First-principles data

According to DD-PBE0 on HSE06 geometries, a hydrogen–fluorine defect pair (Hᵢ–F_{O}) in HfZrO₄ (No. 7) (polar orthorhombic phase, Hf and Zr in alternate (001) planes, charge -1, spin 1/2, on the O site with 1 Hf and 2 Zr at a mean 2.11 Å, about C1 symmetry, nucleus: F with 2 Hf at 2.08 to 2.68 Å, 1 H at 2.10 Å, 2 Zr at 2.15 to 2.50 Å and 1 O at 2.38 Å, part of the defect, 2.15 Å from the atom with the most spin) (remark: this charge is never the stable one) has an isotropic ¹⁹F hyperfine coupling a of 30.8 MHz, an axial ¹⁹F hyperfine coupling b (A∥ = a + 2b) of 22.2 MHz and a net spin on the atom (in its Voronoi cell) of 0.042 electrons.

According to HSE06-D3(BJ)//r2SCAN+rVV10, a neutral C atom on Ge's site in chlorine-passivated germanium (001) surface with 2×1 periodicity (surface cell area 1.28 nm²) (remark: r2SCAN+rVV10 missed its lab check) has a segregation energy from the ninth atomic layer to the top atomic layer (negative if favourable) of 0.11 eV, a segregation energy from the ninth atomic layer to the second atomic layer (negative if favourable) of -0.47 eV, a segregation energy from the ninth atomic layer to the third atomic layer (between the dimer rows) (negative if favourable) of 0.40 eV, a segregation energy from the ninth atomic layer to the third atomic layer (under a dimer row) (negative if favourable) of -0.46 eV, a segregation energy from the ninth atomic layer to the fourth atomic layer (between the dimer rows) (negative if favourable) of 0.30 eV and a segregation energy from the ninth atomic layer to the fourth atomic layer (under a dimer row) (negative if favourable) of -0.38 eV.

According to HSE06 hybrid DFT, Cl migration by the vacancy mechanism in zinc-blende ZnS (F-43m) (path: the lowest for long-range travel, on S's site, paired with a vacancy of S, charge +1) (remark: a rival form or path lies close; not checked against measurements) has a migration volume (positive if pressure raises the barrier) of 30.2 Å³, a slope of the migration barrier with tensile biaxial strain in the (001) plane (minimum over orientations) of -143 meV/%, a slope of the migration barrier with tensile biaxial strain in the (001) plane (maximum over orientations) of -77 meV/%, a slope of the migration barrier with tensile strain under uniaxial stress along [110] (minimum over orientations) of -127 meV/% and a slope of the migration barrier with tensile strain under uniaxial stress along [110] (maximum over orientations) of -19 meV/%.

At the r2SCAN on r2SCAN+rVV10 geometries level, a surface Ru atom (bonded to 6 Al and 4 Ru, and to Ge and Cl of the adsorbate; 0.2 Å above the adsorbate-free surface's top heavy atom) beside reacted GeCl4 (split into ClGe (on Ru) and 3 × Cl (on Al and Ru)) on RuAl(110) (clean surface) (adsorption density 1.00 nm⁻²) (remark: other products may be lower) shows a Bader charge of Ru (ground state) of -1.42 e and a Bader charge of Ru (with the core hole, counting its charge) of -1.31 e.

According to transition-state theory with Eckart tunneling on ωB97M-V//ωB97X-D3(BJ), the reaction of WO₂Cl₂ with N₂H₄ to form WO₂(NH₂NH)Cl and HCl in the gas phase (remark: this method missed its lab check on rates) has a log10 of the reaction probability per collision (100 °C, high-pressure limit) of -7.3, a log10 of the reaction probability per collision (200 °C, high-pressure limit) of -6.9, a log10 of the reaction probability per collision (300 °C, high-pressure limit) of -6.6 and a log10 of the reaction probability per collision (400 °C, high-pressure limit) of -6.4.

According to ωB97X-D3(BJ), gaseous ZrH2F2⁺ (doublet, rearranged, cation of: difluorodihydridozirconium) has a shortest Zr-H distance of 2.157 Å and a shortest Zr-F distance of 1.864 Å.

At the scalar-relativistic ωB97M-V level, an isolated pair of neutral V and W atoms (lowest electronic state found, head-on collision, by centre-of-mass energy) (remark: not checked against measurements; lacks spin-orbit coupling, which matters here) shows a distance of closest approach (at 1 eV) of 1.620 Å, a distance of closest approach (at 3 eV) of 1.538 Å, a distance of closest approach (at 10 eV) of 1.404 Å, a distance of closest approach (at 30 eV) of 1.246 Å and a distance of closest approach (at 100 eV) of 1.036 Å.

At the rev-vdW-DF2 level, the band of the O-H stretch of OH bonded to Hf (one mode per cell) at the reacting site before the step O-H* + ZnEt2 → O-ZnEt* + C2H6 on hydroxylated (-111) surface of monoclinic HfO₂ with 2.3 terminal OH/nm² and 2.3 bridging OH/nm² (1.3 nm² supercell) shows a mean length of the stretching bonds of 0.972 Å.